DFT results

- Co2ZrSi2 (space group I4/mmm), substitutional Ag on the Zr site, 1 in 5: AM05 density of electronic states g(E) within roughly 0.4 eV on either side of the Fermi level 0.558 states/eV per atom
- ordered HfGe0.5Si0.5O4 (space group Cmmm), neutral missing O atom (next to 1 Ge, 1 Hf and 1 Si), 24-atom cell, from the pure elements: DFT (PBEsol) formation energy E_f 3.75 eV
- Y5ScRh3Pd3 (space group Imm2): r2SCAN meta-GGA density of electronic states g(E) within roughly 0.4 eV on either side of the Fermi level 0.511 states/eV per atom, G_Hill 35.71 GPa, isotropic Young's modulus in the Voigt–Reuss–Hill (VRH) scheme 96.56 GPa, excess enthalpy over a mechanical mixture of Fm-3m Sc2RhPd and Fm-3m Y2RhPd 14.39 meV/atom, Poisson's ratio (Hill) 0.352, vL (polycrystal) 4.506 km s⁻¹
- Mn4CoTe6 (space group R-3): PBEsol+DMFT largest screened d-shell local moment in the paramagnetic phase 3.276 μ_B, max. d-shell μ_inst 3.475 μ_B
- ordered Ga0.25Al0.75P0.5As0.5 (space group P3m1), neutral missing Al atom (next to 1 As and 3 P), 32-atom cell: DFT-LDA (remark: doubtful: the moment doesn't fit the electron count, so bands are partly filled on this k-mesh) total magnetic moment per cell 0.644 μ_B, largest atomic spin magnetic moment 0.162 μ_B
- ordered Sc0.5Al0.5N (space group Pmc2_1): HSE06 hybrid DFT computed largest gap near EF 2.775 eV, computed gap between the highest occupied and lowest unoccupied levels 2.775 eV
- CsRb2Ag3As2 (space group R-3m), neutral missing As atom, 32-atom cell: r2SCAN meta-GGA (remark: doubtful) total magnetic moment per cell 0.250 μ_B, largest atomic spin magnetic moment 0.011 μ_B
- Sr2HfAlO6 (space group Fm-3m), substitutional Ca on the Sr site, 1 in 8: MS-B86bl density of electronic states g(E) within roughly 0.4 eV on either side of the Fermi level 0.462 states/eV per atom
- YHf2Zr3N6 (space group C2/m): HISS computed energy band gap 0.00 eV
- TaSn2S4Se2 (space group P-3m1), substitutional Al on the Sn site, 1 in 8: rVV10 substitutional energy -1.15 eV
- MnCu2Zn6(100) surface (space group C2/m), 10.5 Å film: HSE06 hybrid DFT (remark: not the ground state) net spin moment 0.47 μB per atom
- Sr2CuF6 (space group Cmce), substitutional Al on the Cu site, 1 in 4: DD-RSH-CAM computed gap between the highest occupied and lowest unoccupied levels 7.021 eV, total magnetic moment per cell 2 μ_B, largest atomic spin magnetic moment 0.921 μ_B
- Y3Mn2Ni7 (space group C2/m): DFT (PBEsol) lattice constant a 8.641 Å, unit-cell parameter b 4.987 Å, c-axis lattice parameter 8.489 Å
- ordered Zr2Ge0.5Si0.5(101) surface (space group P4/mcc), 8.3 Å film: HISS density of electronic states g(E) within roughly 0.2 eV on either side of the Fermi level 0.449 states/eV per atom
- Au7Ag6 (space group R-3m), substitutional Pb on the Ag site (16-fold site), 1 in 24: rMS-RPBEl (remark: doubtful: it includes the strain energy of another functional's geometry) substitutional energy 0.03 eV
- Ti2TaW2Mo4 (space group C2/m): DFT (PBEsol) (remark: without LO-TO splitting) maximum zone-center phonon frequency (no LO-TO splitting) 288 1/cm
- Mo2VO6 (space group P4_2/mnm): DFT (PBEsol) (remark: doubtful) volume per atom 10.4 Å3/atom
- CaAu4Cd2(100) surface (space group I4/mmm), 3.5 Å film: r2SCAN meta-GGA nearest-neighbor distance averaged over all atoms 2.824 Å, height difference between the highest and lowest nuclei in the film 2.743 Å, shortest interatomic distance 2.719 Å
- Ba2CoNiGa4 (space group P-1): r2SCAN meta-GGA volume per atom 21.8 Å3/atom
- RuIr4(10-11) surface (space group R-3m), 9.3 Å film: r2SCAN meta-GGA WF 5.23 eV
- ordered Hf0.8Zr0.2S1.8Se0.2 (space group P3m1): r2SCAN meta-GGA computed largest gap near EF 0.750 eV, computed gap between the highest occupied and lowest unoccupied levels 0.750 eV
- ordered LiHf0.25Ti0.75RhPb (space group P-43m): MACE-MPA-0+D3(BJ) (machine-learned potential) bulk elastic modulus 146 GPa
- Ag2HfCl6, neutral Hf vacancy in a sheet, 36-atom cell, from the pure elements: r2SCAN meta-GGA formation energy E_f 10.79 eV
- CdZn2Se2Te (space group P3m1): HSE06 hybrid DFT computed largest gap near EF 1.504 eV, computed gap between the highest occupied and lowest unoccupied levels 1.504 eV